Relaxed structures from a DFT study of these cases:
- a 2-atom Ru cluster on bare monoclinic WO3(001)
- a single Ru adatom on bare monoclinic WO3(001)
- a 3-atom Ru cluster on bare monoclinic WO3(001)
- a 4-atom Ru cluster on bare monoclinic WO3(001)
- a 5-atom Ru cluster on bare monoclinic WO3(001)
- a 6-atom Ru cluster on bare monoclinic WO3(001)

They can include metastable forms and reference structures, such as a clean host or a free molecule. Learned potentials proposed many of the starting structures, and made any amorphous part.

A slab (O96Ru2W32), relaxed in rev-vdW-DF2 with the first 64 atoms held:
130
Lattice="10.4162 0 0 -0.0416 10.4161 0 0 0 34.3" pbc="T T F"
O 4.424 1.112 2
O 9.318 1.441 2.007
O 9.612 6.32 2
O 4.089 6.649 2.007
W 4.149 1.048 3.661
W 9.276 1.123 3.662
O 8.126 4.812 3.746
O 2.88 4.854 3.699
W 4.048 6.331 3.662
W 9.336 6.256 3.661
O 2.897 10.02 3.746
O 8.067 10.062 3.699
O 2.665 2.281 3.782
O 5.56 5.126 3.781
O 7.852 7.489 3.782
O 0.332 10.335 3.781
O 7.857 2.3 4.171
O 0.109 2.528 4.24
O 5.28 2.56 4.194
O 0.368 5.108 4.168
O 2.628 7.508 4.171
O 5.297 7.736 4.24
O 0.051 7.768 4.194
O 5.555 10.316 4.168
W 1.564 3.659 4.407
W 6.673 3.763 4.408
W 6.751 8.867 4.407
W 1.444 8.971 4.408
O 9.296 0.739 5.964
O 3.805 1.02 5.976
O 4.067 5.947 5.964
O 8.992 6.228 5.976
O 1.916 3.687 6.095
O 6.723 4.072 6.104
O 7.103 8.895 6.095
O 1.494 9.28 6.104
W 4.214 0.994 7.665
W 9.344 1.102 7.664
O 0.459 2.131 7.727
O 5.624 2.179 7.666
O 8.207 2.538 7.728
O 0.05 4.708 7.725
W 9.402 6.202 7.665
W 4.115 6.31 7.664
O 5.646 7.339 7.727
O 0.395 7.387 7.666
O 2.978 7.746 7.728
O 5.237 9.916 7.725
O 3.039 2.491 8.233
O 5.211 4.751 8.222
O 2.626 5.152 8.223
O 8.226 7.699 8.233
O -0.018 9.959 8.222
O 7.813 10.36 8.223
W 1.601 3.622 8.293
W 6.707 3.694 8.293
O 7.883 5.107 8.284
W 6.788 8.83 8.293
W 1.478 8.902 8.293
O 2.654 10.315 8.284
O 4.554 1.029 9.857
O 9.432 1.367 9.868
O 9.741 6.237 9.857
O 4.203 6.575 9.868
O 6.741 3.263 10.016
O 1.193 3.607 10.007
O 1.504 8.455 9.995
O 6.4 8.801 10.026
W 4.166 0.995 11.567
W 9.485 0.971 11.565
O 2.688 2.116 11.585
O 3.078 4.703 11.597
W 4.22 6.185 11.569
W 9.395 6.209 11.566
O 3.094 9.849 11.645
O 8.257 9.912 11.582
O 0.522 10.285 11.642
O 8.335 4.655 11.662
O 5.728 5.082 11.682
O 7.884 7.3 11.651
W 6.832 3.545 12.133
O 2.704 7.258 12.112
O 0.039 7.706 12.141
W 6.778 8.83 12.145
O 7.943 2.057 12.151
O 0.114 2.446 12.202
O 5.286 2.485 12.15
W 1.59 3.623 12.189
O 0.479 5.125 12.156
O 5.315 7.658 12.213
W 1.602 8.754 12.212
O 5.659 10.314 12.169
O 9.539 0.434 13.72
O 3.591 0.966 13.718
O 4.141 5.784 13.813
O 1.953 3.597 13.909
O 6.904 3.937 13.912
O 8.992 6.157 13.87
O 7.237 8.784 13.911
O 1.65 8.998 13.957
O 5.671 2.08 15.06
O 5.11 9.641 15.068
W 9.563 0.883 15.388
W 4.165 1.093 15.363
O 8.442 2.401 15.396
W 4.266 6.006 15.524
W 9.297 6.153 15.568
O 5.777 7.124 15.637
O 0.582 2.025 15.676
O 0.091 4.689 15.78
O 0.44 7.226 15.801
W 6.891 3.431 15.873
W 6.738 8.781 15.884
O 3.257 7.606 16.048
O 3.192 2.438 16.124
O 5.332 4.573 16.116
O 0.13 9.887 16.142
O 7.963 10.387 16.135
W 1.564 3.588 16.239
O 2.752 5.085 16.162
O 8.284 7.625 16.189
O 2.808 10.2 16.182
O 7.978 4.933 16.276
W 1.567 8.654 16.309
Ru 4.527 9.385 16.911
O 6.713 2.374 17.343
Ru 6.535 0.365 17.472
O 6.206 8.784 17.814
O 1.329 3.481 17.924
O 1.564 8.501 18.012

A slab (O96Ru2W32, net moment 3.6 μB), relaxed in PBEsol with the first 64 atoms held:
130
Lattice="10.4162 0 0 -0.0416 10.4161 0 0 0 34.3" pbc="T T F"
O 4.424 1.112 2
O 9.318 1.441 2.007
O 9.612 6.32 2
O 4.089 6.649 2.007
W 4.149 1.048 3.661
W 9.276 1.123 3.662
O 8.126 4.812 3.746
O 2.88 4.854 3.699
W 4.048 6.331 3.662
W 9.336 6.256 3.661
O 2.897 10.02 3.746
O 8.067 10.062 3.699
O 2.665 2.281 3.782
O 5.56 5.126 3.781
O 7.852 7.489 3.782
O 0.332 10.335 3.781
O 7.857 2.3 4.171
O 0.109 2.528 4.24
O 5.28 2.56 4.194
O 0.368 5.108 4.168
O 2.628 7.508 4.171
O 5.297 7.736 4.24
O 0.051 7.768 4.194
O 5.555 10.316 4.168
W 1.564 3.659 4.407
W 6.673 3.763 4.408
W 6.751 8.867 4.407
W 1.444 8.971 4.408
O 9.296 0.739 5.964
O 3.805 1.02 5.976
O 4.067 5.947 5.964
O 8.992 6.228 5.976
O 1.916 3.687 6.095
O 6.723 4.072 6.104
O 7.103 8.895 6.095
O 1.494 9.28 6.104
W 4.214 0.994 7.665
W 9.344 1.102 7.664
O 0.459 2.131 7.727
O 5.624 2.179 7.666
O 8.207 2.538 7.728
O 0.05 4.708 7.725
W 9.402 6.202 7.665
W 4.115 6.31 7.664
O 5.646 7.339 7.727
O 0.395 7.387 7.666
O 2.978 7.746 7.728
O 5.237 9.916 7.725
O 3.039 2.491 8.233
O 5.211 4.751 8.222
O 2.626 5.152 8.223
O 8.226 7.699 8.233
O -0.018 9.959 8.222
O 7.813 10.36 8.223
W 1.601 3.622 8.293
W 6.707 3.694 8.293
O 7.883 5.107 8.284
W 6.788 8.83 8.293
W 1.478 8.902 8.293
O 2.654 10.315 8.284
O 4.554 1.029 9.857
O 9.432 1.367 9.868
O 9.741 6.237 9.857
O 4.203 6.575 9.868
O 6.739 3.296 10.012
O 1.238 3.58 10.008
O 1.515 8.489 9.997
O 6.453 8.787 10.025
W 4.185 1.038 11.563
W 9.403 1.038 11.575
O 7.922 5.078 11.596
W 9.394 6.239 11.561
W 4.146 6.257 11.575
O 2.694 10.285 11.613
O 3.041 2.514 11.675
O 5.317 4.788 11.695
O 2.675 5.118 11.666
O 8.226 7.719 11.73
O 0.09 9.98 11.657
O 7.869 10.317 11.702
O 0.442 2.141 12.118
O 8.255 2.498 12.106
W 6.781 3.642 12.131
O 0.087 4.788 12.101
O 5.63 7.364 12.141
O 3.036 7.713 12.1
O 5.289 10.002 12.101
O 5.61 2.196 12.173
W 1.57 3.635 12.186
O 0.385 7.381 12.153
W 6.752 8.846 12.181
W 1.545 8.851 12.181
O 3.779 0.994 13.75
O 9.385 0.654 13.756
O 4.067 5.91 13.768
O 8.996 6.199 13.768
O 1.843 3.664 13.92
O 6.816 4.014 13.904
O 1.524 9.147 13.909
O 6.995 8.912 13.983
W 9.396 0.997 15.445
O 5.591 2.248 15.371
W 9.35 6.202 15.449
W 3.994 1.049 15.472
O 8.282 2.499 15.542
W 4.085 6.192 15.465
O 0.081 4.774 15.708
O 0.346 7.361 15.707
O 5.559 7.384 15.706
O 0.423 2.122 15.775
O 2.974 7.654 15.751
O 5.314 10.094 15.819
W 6.794 3.707 15.928
W 6.777 8.754 16.031
O 3.048 2.467 16.14
O 5.318 4.857 16.07
O 2.724 5.107 16.124
O 8.241 7.642 16.08
O 0.009 9.996 16.11
O 2.687 10.293 16.11
O 7.904 0.007 16.166
W 1.513 3.636 16.242
O 7.99 5.099 16.224
W 1.488 8.803 16.225
Ru 6.109 1.145 17.095
O 6.691 2.993 17.603
O 6.515 8.777 17.84
O 1.268 3.644 17.922
O 1.52 8.561 17.908
Ru 6.005 10.276 18.904

A slab (O96Ru2W32, net moment 3.7 μB), relaxed in rev-vdW-DF2 with the first 64 atoms held:
130
Lattice="10.4162 0 0 -0.0416 10.4161 0 0 0 34.3" pbc="T T F"
O 4.424 1.112 2
O 9.318 1.441 2.007
O 9.612 6.32 2
O 4.089 6.649 2.007
W 4.149 1.048 3.661
W 9.276 1.123 3.662
O 8.126 4.812 3.746
O 2.88 4.854 3.699
W 4.048 6.331 3.662
W 9.336 6.256 3.661
O 2.897 10.02 3.746
O 8.067 10.062 3.699
O 2.665 2.281 3.782
O 5.56 5.126 3.781
O 7.852 7.489 3.782
O 0.332 10.335 3.781
O 7.857 2.3 4.171
O 0.109 2.528 4.24
O 5.28 2.56 4.194
O 0.368 5.108 4.168
O 2.628 7.508 4.171
O 5.297 7.736 4.24
O 0.051 7.768 4.194
O 5.555 10.316 4.168
W 1.564 3.659 4.407
W 6.673 3.763 4.408
W 6.751 8.867 4.407
W 1.444 8.971 4.408
O 9.296 0.739 5.964
O 3.805 1.02 5.976
O 4.067 5.947 5.964
O 8.992 6.228 5.976
O 1.916 3.687 6.095
O 6.723 4.072 6.104
O 7.103 8.895 6.095
O 1.494 9.28 6.104
W 4.214 0.994 7.665
W 9.344 1.102 7.664
O 0.459 2.131 7.727
O 5.624 2.179 7.666
O 8.207 2.538 7.728
O 0.05 4.708 7.725
W 9.402 6.202 7.665
W 4.115 6.31 7.664
O 5.646 7.339 7.727
O 0.395 7.387 7.666
O 2.978 7.746 7.728
O 5.237 9.916 7.725
O 3.039 2.491 8.233
O 5.211 4.751 8.222
O 2.626 5.152 8.223
O 8.226 7.699 8.233
O -0.018 9.959 8.222
O 7.813 10.36 8.223
W 1.601 3.622 8.293
W 6.707 3.694 8.293
O 7.883 5.107 8.284
W 6.788 8.83 8.293
W 1.478 8.902 8.293
O 2.654 10.315 8.284
O 4.554 1.029 9.857
O 9.432 1.367 9.868
O 9.741 6.237 9.857
O 4.203 6.575 9.868
O 6.741 3.273 10.014
O 1.212 3.576 10.01
O 1.518 8.467 9.999
O 6.425 8.784 10.025
W 9.394 1.022 11.578
W 4.163 1.052 11.564
O 7.868 5.117 11.583
W 4.138 6.243 11.578
W 9.37 6.255 11.563
O 0.034 9.931 11.645
O 2.641 10.324 11.597
O 3.064 2.561 11.66
O 5.262 4.739 11.684
O 2.613 5.165 11.657
O 8.251 7.769 11.714
O 7.807 10.364 11.698
O 0.469 2.095 12.145
O 8.286 2.536 12.138
O 0.022 4.75 12.134
O 3.069 7.749 12.135
O 5.225 9.962 12.129
O 5.635 2.156 12.204
W 1.54 3.642 12.197
W 6.779 3.637 12.153
O 0.41 7.34 12.186
O 5.66 7.318 12.165
W 1.543 8.844 12.194
W 6.724 8.854 12.204
O 9.355 0.611 13.779
O 3.731 1.004 13.77
O 4.046 5.865 13.785
O 8.931 6.226 13.778
O 1.86 3.676 13.928
O 6.792 4.044 13.921
O 1.5 9.185 13.918
O 6.995 8.924 14
O 5.612 2.215 15.394
W 9.381 0.99 15.466
W 3.975 1.054 15.494
W 4.064 6.19 15.479
W 9.333 6.204 15.455
O 8.294 2.514 15.565
O 0.039 4.739 15.674
O 0.368 7.336 15.691
O 5.582 7.351 15.702
O 2.994 7.696 15.73
O 0.452 2.085 15.75
O 5.265 10.073 15.88
W 6.772 3.704 15.973
O 5.27 4.823 16.119
O 8.264 7.671 16.123
W 6.764 8.746 16.082
O 7.867 0.019 16.209
O 3.073 2.507 16.179
O 2.67 5.151 16.165
O -0.033 9.967 16.173
O 2.639 10.331 16.158
W 1.492 3.636 16.256
O 7.956 5.121 16.25
W 1.475 8.8 16.257
Ru 6.075 1.133 17.189
O 6.7 3.003 17.658
O 1.2 3.636 17.936
O 1.529 8.513 17.939
O 6.482 8.73 17.888
Ru 5.953 10.23 18.993

A slab (O96Ru3W32, net moment 5.9 μB), relaxed in r2SCAN+rVV10 with the first 64 atoms held:
131
Lattice="10.4162 0 0 -0.0416 10.4161 0 0 0 34.3" pbc="T T F"
O 4.424 1.112 2
O 9.318 1.441 2.007
O 9.612 6.32 2
O 4.089 6.649 2.007
W 4.149 1.048 3.661
W 9.276 1.123 3.662
O 8.126 4.812 3.746
O 2.88 4.854 3.699
W 4.048 6.331 3.662
W 9.336 6.256 3.661
O 2.897 10.02 3.746
O 8.067 10.062 3.699
O 2.665 2.281 3.782
O 5.56 5.126 3.781
O 7.852 7.489 3.782
O 0.332 10.335 3.781
O 7.857 2.3 4.171
O 0.109 2.528 4.24
O 5.28 2.56 4.194
O 0.368 5.108 4.168
O 2.628 7.508 4.171
O 5.297 7.736 4.24
O 0.051 7.768 4.194
O 5.555 10.316 4.168
W 1.564 3.659 4.407
W 6.673 3.763 4.408
W 6.751 8.867 4.407
W 1.444 8.971 4.408
O 9.296 0.739 5.964
O 3.805 1.02 5.976
O 4.067 5.947 5.964
O 8.992 6.228 5.976
O 1.916 3.687 6.095
O 6.723 4.072 6.104
O 7.103 8.895 6.095
O 1.494 9.28 6.104
W 4.214 0.994 7.665
W 9.344 1.102 7.664
O 0.459 2.131 7.727
O 5.624 2.179 7.666
O 8.207 2.538 7.728
O 0.05 4.708 7.725
W 9.402 6.202 7.665
W 4.115 6.31 7.664
O 5.646 7.339 7.727
O 0.395 7.387 7.666
O 2.978 7.746 7.728
O 5.237 9.916 7.725
O 3.039 2.491 8.233
O 5.211 4.751 8.222
O 2.626 5.152 8.223
O 8.226 7.699 8.233
O -0.018 9.959 8.222
O 7.813 10.36 8.223
W 1.601 3.622 8.293
W 6.707 3.694 8.293
O 7.883 5.107 8.284
W 6.788 8.83 8.293
W 1.478 8.902 8.293
O 2.654 10.315 8.284
O 4.554 1.029 9.857
O 9.432 1.367 9.868
O 9.741 6.237 9.857
O 4.203 6.575 9.868
O 6.75 3.253 9.983
O 1.213 3.613 9.995
O 1.51 8.457 9.983
O 6.41 8.804 9.998
W 4.184 1.012 11.557
W 9.463 0.967 11.554
O 2.735 2.175 11.581
O 8.305 4.692 11.633
O 3.031 4.751 11.623
O 5.705 5.043 11.602
W 4.241 6.178 11.554
W 9.387 6.213 11.553
O 7.928 7.34 11.64
O 3.051 9.893 11.611
O 8.211 9.95 11.597
O 0.471 10.246 11.611
O 7.976 2.108 12.134
O 5.326 2.465 12.139
O 2.747 7.32 12.138
O 5.343 7.632 12.149
O 0.09 7.67 12.138
O 0.163 2.419 12.158
W 1.586 3.618 12.185
W 6.841 3.564 12.161
O 0.443 5.08 12.158
W 1.608 8.767 12.164
W 6.774 8.825 12.181
O 5.622 10.28 12.171
O 3.604 0.968 13.649
O 9.539 0.52 13.686
O 4.338 5.758 13.71
O 1.922 3.574 13.936
O 6.906 3.965 13.896
O 8.949 6.152 13.868
O 7.165 8.707 13.908
O 1.602 9.092 13.931
O 5.672 2.138 15.071
W 4.304 0.949 15.239
O 5.351 9.9 15.212
W 9.496 0.863 15.365
W 4.251 6.059 15.395
O 8.348 2.351 15.533
O 3.006 7.496 15.498
W 9.211 6.146 15.556
O 0.509 2.09 15.658
O 0.306 7.292 15.792
O 5.589 7.299 15.813
O 0.083 4.743 15.868
O 8.003 10.246 15.93
W 6.827 3.443 15.951
O 2.781 5.042 15.995
W 1.561 8.628 15.971
W 6.753 8.809 16.028
O 3.212 2.379 16.087
W 1.529 3.625 16.051
O 5.34 4.653 16.056
O 0.163 9.938 16.074
O 2.862 10.223 16.062
O 7.963 4.91 16.279
O 8.158 7.552 16.257
O 6.541 2.621 17.512
O 6.256 9.33 17.642
O 1.926 8.59 17.721
O 1.626 3.441 17.806
Ru 5.437 0.897 17.967
Ru 3.372 2.145 18.026
Ru 3.17 10.286 17.982

A slab (O96Ru3W32, net moment 5.9 μB), relaxed in r2SCAN+rVV10 with the first 64 atoms held:
131
Lattice="10.4162 0 0 -0.0416 10.4161 0 0 0 34.3" pbc="T T F"
O 4.424 1.112 2
O 9.318 1.441 2.007
O 9.612 6.32 2
O 4.089 6.649 2.007
W 4.149 1.048 3.661
W 9.276 1.123 3.662
O 8.126 4.812 3.746
O 2.88 4.854 3.699
W 4.048 6.331 3.662
W 9.336 6.256 3.661
O 2.897 10.02 3.746
O 8.067 10.062 3.699
O 2.665 2.281 3.782
O 5.56 5.126 3.781
O 7.852 7.489 3.782
O 0.332 10.335 3.781
O 7.857 2.3 4.171
O 0.109 2.528 4.24
O 5.28 2.56 4.194
O 0.368 5.108 4.168
O 2.628 7.508 4.171
O 5.297 7.736 4.24
O 0.051 7.768 4.194
O 5.555 10.316 4.168
W 1.564 3.659 4.407
W 6.673 3.763 4.408
W 6.751 8.867 4.407
W 1.444 8.971 4.408
O 9.296 0.739 5.964
O 3.805 1.02 5.976
O 4.067 5.947 5.964
O 8.992 6.228 5.976
O 1.916 3.687 6.095
O 6.723 4.072 6.104
O 7.103 8.895 6.095
O 1.494 9.28 6.104
W 4.214 0.994 7.665
W 9.344 1.102 7.664
O 0.459 2.131 7.727
O 5.624 2.179 7.666
O 8.207 2.538 7.728
O 0.05 4.708 7.725
W 9.402 6.202 7.665
W 4.115 6.31 7.664
O 5.646 7.339 7.727
O 0.395 7.387 7.666
O 2.978 7.746 7.728
O 5.237 9.916 7.725
O 3.039 2.491 8.233
O 5.211 4.751 8.222
O 2.626 5.152 8.223
O 8.226 7.699 8.233
O -0.018 9.959 8.222
O 7.813 10.36 8.223
W 1.601 3.622 8.293
W 6.707 3.694 8.293
O 7.883 5.107 8.284
W 6.788 8.83 8.293
W 1.478 8.902 8.293
O 2.654 10.315 8.284
O 4.554 1.029 9.857
O 9.432 1.367 9.868
O 9.741 6.237 9.857
O 4.203 6.575 9.868
O 6.743 3.244 9.983
O 1.207 3.596 9.996
O 1.512 8.447 9.979
O 6.376 8.796 9.986
W 9.475 0.883 11.547
W 4.124 0.977 11.542
W 4.252 6.116 11.544
W 9.312 6.195 11.542
O 8.231 9.927 11.499
O 2.719 2.139 11.592
O 3.071 4.721 11.562
O 8.319 4.663 11.579
O 5.754 5.089 11.575
O 7.902 7.346 11.589
O 3.09 9.859 11.577
O 0.536 10.283 11.575
O 5.296 2.487 12.117
W 6.816 3.492 12.14
O 0.483 5.126 12.119
O 2.741 7.287 12.129
O 0.067 7.699 12.128
O 5.671 10.343 12.117
O 7.978 2.09 12.151
O 0.148 2.425 12.203
W 1.525 3.628 12.168
O 5.318 7.648 12.188
W 1.593 8.697 12.165
W 6.711 8.841 12.172
O 9.484 0.363 13.648
O 3.787 0.897 13.677
O 8.979 6.145 13.696
O 6.804 3.976 13.835
O 4.281 5.744 13.761
O 1.99 3.638 13.862
O 7.146 8.819 13.859
O 1.669 9.082 13.882
O 8.257 2.358 15.121
W 9.47 0.997 15.283
W 4.182 0.947 15.358
O 0.464 2.174 15.38
O 5.577 2.187 15.406
W 9.364 6.185 15.377
W 4.322 6.022 15.462
O 0.396 7.404 15.459
O 0.258 4.84 15.641
O 5.655 7.318 15.691
O 5.397 10.008 15.68
O 3.07 7.429 15.814
W 6.9 3.481 15.947
O 3.034 2.257 16.062
W 1.624 3.57 16.051
O 2.918 4.917 16.12
O 8.137 4.914 16.06
O 8.279 7.543 16.088
W 1.695 8.65 16.052
O 0.216 10.046 16.081
O 2.886 10.096 16.061
O 8.009 10.316 16.093
O 5.489 4.73 16.188
W 6.79 8.77 16.175
O 7.194 2.73 17.509
O 1.203 3.407 17.759
O 1.385 8.511 17.786
Ru 8.518 1.054 17.882
O 6.577 8.812 17.858
Ru 0.138 10.263 18.059
Ru 0.151 1.967 18.803

A slab (O96Ru3W32, net moment 6.1 μB), relaxed in r2SCAN+rVV10 with the first 64 atoms held:
131
Lattice="10.4162 0 0 -0.0416 10.4161 0 0 0 34.3" pbc="T T F"
O 4.424 1.112 2
O 9.318 1.441 2.007
O 9.612 6.32 2
O 4.089 6.649 2.007
W 4.149 1.048 3.661
W 9.276 1.123 3.662
O 8.126 4.812 3.746
O 2.88 4.854 3.699
W 4.048 6.331 3.662
W 9.336 6.256 3.661
O 2.897 10.02 3.746
O 8.067 10.062 3.699
O 2.665 2.281 3.782
O 5.56 5.126 3.781
O 7.852 7.489 3.782
O 0.332 10.335 3.781
O 7.857 2.3 4.171
O 0.109 2.528 4.24
O 5.28 2.56 4.194
O 0.368 5.108 4.168
O 2.628 7.508 4.171
O 5.297 7.736 4.24
O 0.051 7.768 4.194
O 5.555 10.316 4.168
W 1.564 3.659 4.407
W 6.673 3.763 4.408
W 6.751 8.867 4.407
W 1.444 8.971 4.408
O 9.296 0.739 5.964
O 3.805 1.02 5.976
O 4.067 5.947 5.964
O 8.992 6.228 5.976
O 1.916 3.687 6.095
O 6.723 4.072 6.104
O 7.103 8.895 6.095
O 1.494 9.28 6.104
W 4.214 0.994 7.665
W 9.344 1.102 7.664
O 0.459 2.131 7.727
O 5.624 2.179 7.666
O 8.207 2.538 7.728
O 0.05 4.708 7.725
W 9.402 6.202 7.665
W 4.115 6.31 7.664
O 5.646 7.339 7.727
O 0.395 7.387 7.666
O 2.978 7.746 7.728
O 5.237 9.916 7.725
O 3.039 2.491 8.233
O 5.211 4.751 8.222
O 2.626 5.152 8.223
O 8.226 7.699 8.233
O -0.018 9.959 8.222
O 7.813 10.36 8.223
W 1.601 3.622 8.293
W 6.707 3.694 8.293
O 7.883 5.107 8.284
W 6.788 8.83 8.293
W 1.478 8.902 8.293
O 2.654 10.315 8.284
O 4.554 1.029 9.857
O 9.432 1.367 9.868
O 9.741 6.237 9.857
O 4.203 6.575 9.868
O 6.75 3.243 9.981
O 1.204 3.613 9.992
O 1.511 8.444 9.979
O 6.398 8.807 9.995
W 9.492 0.895 11.54
W 4.269 6.108 11.542
W 9.331 6.198 11.546
W 4.125 0.992 11.553
O 2.729 2.164 11.574
O 3.068 4.727 11.579
O 8.341 4.662 11.6
O 5.767 5.077 11.567
O 7.914 7.334 11.603
O 3.087 9.866 11.579
O 8.252 9.925 11.557
O 0.536 10.283 11.569
O 7.987 2.082 12.136
O 5.311 2.486 12.137
O 0.49 5.142 12.129
O 2.751 7.293 12.136
O 0.07 7.697 12.127
O 5.323 7.653 12.15
O 0.144 2.446 12.152
W 6.842 3.491 12.155
W 1.527 3.636 12.175
W 1.607 8.696 12.164
W 6.718 8.836 12.168
O 5.671 10.332 12.152
O 9.572 0.527 13.66
O 3.691 0.916 13.655
O 4.338 5.761 13.691
O 6.927 3.96 13.848
O 8.992 6.121 13.812
O 1.905 3.607 13.885
O 7.169 8.719 13.857
O 1.625 9.084 13.885
O 5.671 2.165 15.107
W 4.286 0.978 15.303
O 5.409 9.942 15.299
W 9.518 0.864 15.351
W 4.265 6.061 15.389
O 8.335 2.322 15.505
W 9.259 6.126 15.513
O 3.01 7.486 15.509
O 0.496 2.103 15.672
O 0.322 7.305 15.731
O 0.141 4.755 15.839
O 5.592 7.312 15.792
O 8.05 10.217 15.927
O 3.148 2.375 16
W 6.84 3.429 15.987
O 5.384 4.675 16.037
O 2.826 5.022 16.024
W 1.587 8.63 16.037
W 1.586 3.592 16.122
W 6.769 8.813 16.075
O 0.202 9.945 16.052
O 2.893 10.166 16.091
O 8.015 4.888 16.234
O 8.178 7.517 16.195
O 6.59 2.66 17.552
O 6.353 9.245 17.707
O 1.858 8.527 17.774
O 1.578 3.451 17.867
Ru 5.397 0.916 18.042
Ru 3.184 10.255 18.044
Ru 3.312 2.094 18.244

A slab (O96Ru3W32, net moment 6.1 μB), relaxed in r2SCAN+rVV10 with the first 64 atoms held:
131
Lattice="10.4162 0 0 -0.0416 10.4161 0 0 0 34.3" pbc="T T F"
O 4.424 1.112 2
O 9.318 1.441 2.007
O 9.612 6.32 2
O 4.089 6.649 2.007
W 4.149 1.048 3.661
W 9.276 1.123 3.662
O 8.126 4.812 3.746
O 2.88 4.854 3.699
W 4.048 6.331 3.662
W 9.336 6.256 3.661
O 2.897 10.02 3.746
O 8.067 10.062 3.699
O 2.665 2.281 3.782
O 5.56 5.126 3.781
O 7.852 7.489 3.782
O 0.332 10.335 3.781
O 7.857 2.3 4.171
O 0.109 2.528 4.24
O 5.28 2.56 4.194
O 0.368 5.108 4.168
O 2.628 7.508 4.171
O 5.297 7.736 4.24
O 0.051 7.768 4.194
O 5.555 10.316 4.168
W 1.564 3.659 4.407
W 6.673 3.763 4.408
W 6.751 8.867 4.407
W 1.444 8.971 4.408
O 9.296 0.739 5.964
O 3.805 1.02 5.976
O 4.067 5.947 5.964
O 8.992 6.228 5.976
O 1.916 3.687 6.095
O 6.723 4.072 6.104
O 7.103 8.895 6.095
O 1.494 9.28 6.104
W 4.214 0.994 7.665
W 9.344 1.102 7.664
O 0.459 2.131 7.727
O 5.624 2.179 7.666
O 8.207 2.538 7.728
O 0.05 4.708 7.725
W 9.402 6.202 7.665
W 4.115 6.31 7.664
O 5.646 7.339 7.727
O 0.395 7.387 7.666
O 2.978 7.746 7.728
O 5.237 9.916 7.725
O 3.039 2.491 8.233
O 5.211 4.751 8.222
O 2.626 5.152 8.223
O 8.226 7.699 8.233
O -0.018 9.959 8.222
O 7.813 10.36 8.223
W 1.601 3.622 8.293
W 6.707 3.694 8.293
O 7.883 5.107 8.284
W 6.788 8.83 8.293
W 1.478 8.902 8.293
O 2.654 10.315 8.284
O 4.554 1.029 9.857
O 9.432 1.367 9.868
O 9.741 6.237 9.857
O 4.203 6.575 9.868
O 6.742 3.24 9.978
O 1.198 3.596 9.99
O 1.509 8.459 9.984
O 6.391 8.815 9.995
W 9.48 0.93 11.549
W 4.128 0.991 11.544
O 3.05 4.728 11.541
W 9.311 6.195 11.543
O 2.72 2.15 11.601
O 8.311 4.661 11.6
O 5.761 5.075 11.582
W 4.255 6.114 11.552
O 7.912 7.362 11.573
O 3.081 9.882 11.594
O 8.257 9.947 11.568
O 0.516 10.302 11.609
O 7.971 2.091 12.131
O 5.289 2.491 12.117
O 0.483 5.139 12.121
O 2.758 7.315 12.148
O 0.068 7.695 12.12
O 5.664 10.34 12.123
O 0.125 2.461 12.155
W 6.813 3.497 12.177
W 1.528 3.644 12.169
O 5.343 7.647 12.184
W 1.585 8.71 12.16
W 6.723 8.852 12.157
O 4.292 5.664 13.642
O 3.79 0.934 13.719
O 8.953 6.126 13.672
O 9.531 0.615 13.798
O 7.201 8.854 13.844
O 1.906 3.581 13.877
O 6.85 3.842 13.902
O 1.595 9.155 13.863
W 4.273 6.199 15.306
O 5.781 7.29 15.303
O 3.142 7.653 15.278
W 4.158 0.939 15.404
W 9.352 6.153 15.353
O 0.398 7.333 15.382
W 9.539 0.828 15.509
O 5.653 2.097 15.57
O 5.382 9.952 15.591
O 0.135 4.748 15.677
O 0.488 2.091 15.845
O 8.328 2.275 15.882
O 2.76 5.158 15.878
O 8.018 4.948 16.026
W 1.65 8.659 15.996
W 6.814 8.755 16.025
O 3.106 2.377 16.058
W 6.898 3.438 16.097
W 1.619 3.59 16.117
O 5.307 4.72 16.092
O 8.296 7.521 16.083
O 2.849 10.157 16.136
O 8.042 10.172 16.094
O 0.202 9.891 16.186
O 1.834 7.892 17.567
O 6.341 8.572 17.711
O 6.618 3.383 17.833
O 1.574 3.87 17.829
Ru 5.085 4.962 18.054
Ru 2.796 5.932 18.075
Ru 4.854 7.172 18.239
